Simulation summary

| Compound | Case | Functional | Remark | Result |
|---|---|---|---|---|
| bare β-Si3N4(0001) | surface N atom (bonded to 2 Si, and to C of the adsorbate; 0.4 Å below the adsorbate-free surface's top heavy atom) beside intact adsorbed CO, coverage 0.67 per nm² | r2SCAN ΔSCF on r2SCAN+rVV10 geometries | its lab check passed, but had no case like this; the surface is metastable, as it has a lower form; less sure, as electrons probably drifted into a level that the hole pulls down | BE(N 1s) relative to E_vac of the surface prior to adsorption (single-line experimental calibration) 404.36 eV; N 1s BE shift from the substrate signal 1.73 eV; relaxation contribution to the N 1s chemical shift with respect to the substrate peak 0.26 eV |
| amorphous In-Ga-Zn-O (In:Ga:Zn = 2:1:2) | In atom (bonded to 5 O and 1 H; to 5 O without the defect; 1.83 Å from the defect) at interstitial H (charge -1; as H on metal; nearest metals Zn at 1.8 Å, In at 1.8 Å, Zn at 3.0 Å, Ga at 3.0 Å and In at 3.0 Å) | r²SCAN | such values missed their lab check, which had only other elements; a learned potential made the glass; usually not the lowest form at this charge; includes a lasting rearrangement of the glass | ¹¹⁵In quadrupolar coupling constant C_Q 213 MHz; asymmetry η_Q of the quadrupole coupling tensor 0.61 |
| an isolated pair of neutral Cu and Kr atoms | lowest electronic state found, head-on collision, by centre-of-mass energy | scalar-relativistic MP2 | not checked against measurements | r_min at 1000 eV 0.589 Å; r_min at 3000 eV 0.409 Å |
| yttrium aluminum garnet (Y3Al5O12) | Ti_i | DD-RSH-CAM | a lower state may be missing; less sure for a partly filled d or f shell; the host's gap may be too wide; this method missed its lab check | (+4/+3) transition level above the valence band 3.56 eV; (+4/+3) transition level below the conduction band 4.53 eV; (+3/+2) triple donor level above the valence band 5.32 eV; (+3/+2) triple donor level below the conduction band 2.77 eV; (+2/0) transition level above the valence band 7.10 eV; (+2/0) transition level below the conduction band 0.99 eV |
| HfO2:Mg (3.12 cat%) in the monoclinic P21/c phase with compensating V_O on 1.56% of sites | epitaxial constraint: polar phase (001), biaxial strain 0%, orientation of lowest energy for this phase, 1 SQS, Hf31MgO63 | r2SCAN+rVV10 | not checked against measurements | average clamped static dielectric constant 17.0; static permittivity normal to the film at fixed strain, with its long axis along the film's normal and its twofold axis in the film's plane 14.5; average high-frequency dielectric constant ε_∞ 4.54; lowest principal static κ at fixed strain 14.1; median principal value of the static relative permittivity tensor, constant strain 18.2; highest principal component of the static clamped-strain permittivity 18.6 |
| amorphous In-Ga-Zn-O (In:Ga:Zn = 3:1:2) | O atom (of a hydroxyl; neighbours In at 2.17 Å (which has 6 O), In at 2.19 Å (5 O); H at 0.981 Å; 0.98 Å from the defect) at interstitial H (charge -1; as a hydroxyl; nearest metals In at 2.6 Å, In at 2.7 Å, In at 3.0 Å, In at 3.0 Å and In at 3.1 Å) | r²SCAN | such values missed their lab check; a learned potential made the glass; the structure isn't a minimum in HSE06; it may ionize in a larger cell; metals trap two of the electrons, and in HSE06 such forms are almost never as stable as charge +1; includes a lasting rearrangement of the glass | ¹⁷O quadrupole coupling C_Q (eQV_zz/h) -5.70 MHz; asymmetry η_Q of the quadrupole coupling tensor 0.57 |
| Si0.5Ge0.5(100)-(2×1), with one H on each dimer atom | C atom (in C5H13AlO; bonded to H, O and 2 C) of reacted AlMe2(OiPr) (inserted into a surface Ge-Si bond), coverage 0.82 per nm² | r2SCAN on r2SCAN+rVV10 geometries | one random arrangement of the alloy; other products may be lower; less sure, as electrons probably drifted into a level that the hole pulls down | Bader atomic charge q(C) in the core-hole final state, hole charge counted -0.63 e; number of electrons gained by the adsorbate on core-hole formation from Bader analysis, which overestimates the charge transfer 0.22 |
| acid hydrolysis of the Si–O bond in the SiO2 cluster model Si(OSiH3)3-OH by aqueous H3O⁺ | associative attack at 1 molar etchant, with 3 more water molecules included explicitly | ωB97M-V/SMD//B3LYP-D4 | this method missed its lab check; probably too high, as the hydronium must stay beside the bond | reactant-complex free energy at 25 °C, referenced to the free reactants 37.0 kJ/mol; ΔG_IM relative to the sum of the isolated reactants (adduct intermediate, T = 25 °C) 72.8 kJ/mol; free energy of the second transition state (Si–O bond breaking) relative to the isolated reactants at 25 °C 77.3 kJ/mol; Gibbs free energy of the product complex relative to the separated reactants at 25 °C 38.6 kJ/mol |
| amorphous In-Ga-Zn-O (In:Ga:Zn = 1:2:1) | H atom (neighbours Zn at 1.78 Å (which has 4 O), Ga at 2.19 Å (5 O); nearest O at 2.11 and 2.59 Å) with the most spin in its sphere at interstitial H (charge 0; as H on metal; nearest metals Zn at 1.8 Å, Ga at 2.2 Å, In at 3.2 Å, In at 3.3 Å and Ga at 3.3 Å) | LAK on r2SCAN geometries | a learned potential made the glass; the structure isn't a minimum in HSE06; this form is never the stable one in HSE06 | s contribution to the local spin moment in the PAW sphere 0.255 electrons |
| a shorted capacitor of polar (Pca21) ZrO2 (001) between Hf-ended HfN(111) electrodes | 8 cation planes thick, rock-salt HfN strained to fit the film, abrupt single-domain model, polarization counted from cubic fluorite | RPBE on r2SCAN+rVV10 geometries | the same calculation in HSE06 missed its lab check; a band edge is near the Fermi level in r2SCAN+rVV10, so carriers may spill into the film | n-type Schottky barrier with polarisation pointing away from the interface 0.79 eV; electron barrier height for polarization directed toward the interface 0.15 eV; φ_Bp at the interface where P points from the electrode into the film 3.17 eV; Φ_p (P pointing toward the interface) 3.81 eV |
| Ga-Zn-O in the amorphous phase (Ga:Zn at. ratio 2:1) | O atom (bonded to 3 Ga; 2.65 Å from the defect) at an O vacancy (charge +2; the missing O was bonded to 2 Ga and 2 Zn; nearest metals Ga at 1.8 Å, Zn at 2.3 Å, Zn at 2.6 Å, Ga at 2.6 Å and Zn at 3.0 Å) | LAK on r2SCAN geometries | such values missed their lab check; a learned potential made the glass; includes a lasting rearrangement of the glass | ¹⁷O quadrupole coupling C_Q (eQV_zz/h) 6.25 MHz |
| bare TiO2 anatase (101) | etch step *TiF + HF(g) → *TiF-F + H (on 1 O) (HF splitting its H-F bond; once the site has reacted with 1 HF), periodic surface cell, 1.16 nm² in area | rev-vdW-DF2//r2SCAN+rVV10 | not checked against measurements; other bonds change too | E_product − E_reactants for the same dissociation (reactants separated, product the lowest in energy found and possibly bonded otherwise than written) -0.03 eV |
| Y-doped rocksalt GaN with 4.17% of the cation sites substituted | zero stress, one Ga46Y2N48 special quasirandom structure (SQS) | HSE06 on r2SCAN+rVV10 geometries | the same calculation in r2SCAN+rVV10 missed its lab check | ΔE vs. wurtzite (B4) 882.9 meV per formula unit |
| amorphous In-Ga-Zn oxide (In:Ga:Zn = 1:1:2) | metal atom (of those within 4 Å) whose 1s level changes most at an O vacancy (charge +2) | HSE06 on r2SCAN geometries | such values missed their lab check; a learned potential made the glass; some sites aren't minima in HSE06; most sites include a lasting rearrangement of the glass | mean absolute ⁷¹Ga quadrupolar coupling constant C_Q over 4 sites where that atom is Ga 39.0 MHz; ⁷¹Ga nuclear quadrupole coupling constant C_Q (smallest absolute value, 4 sites with Ga in that position) 25.5 MHz; maximum absolute ⁷¹Ga quadrupolar coupling constant C_Q among 4 sites where that atom is Ga 64.2 MHz; 1σ spread of the ⁷¹Ga NQCC (C_Q, absolute value) across 4 Ga-occupied sites 17.7 MHz |
| a-InGaZnO4 obtained at a quenching rate of 270 K ps⁻¹ | O atom (bonded to 1 In, 1 Ga and 2 Zn at 1.86 to 2.31 Å), defect-free, melt-quenched sample 8 | HSE06 on r2SCAN geometries | such values missed their lab check; a learned potential made the glass | ¹⁷O quadrupole coupling C_Q (eQV_zz/h) -3.32 MHz |
| α-cristobalite SiO2(101) surface with 4.9 Si-CH3 groups per nm² | W atom (in F5W; bonded to 5 F, and to C of the surface) of reacted WF6 (split into CH3F5W (with CH3 from the slab, with no bond to the surface) and F (on Si)), areal coverage of 0.61 per square nanometer | r2SCAN ΔSCF on r2SCAN+rVV10 geometries | its lab check passed, but had no case like this; its calibration, in a metal, may not carry over; other products may be lower; less sure, as electrons probably drifted into a level that the hole pulls down; functionals disagree widely; less sure for a transition metal in a compound | BE(W 4f7/2) relative to E_vac of the surface prior to adsorption (single-line experimental calibration) 43.04 eV |